DFT results

| Compound | Space group | Method | Atomic volume [Å³ per atom] |
|---|---|---|---|
| Co3AgCu2 | P3m1 | PET-OMat-S (machine-learned potential) | 12 |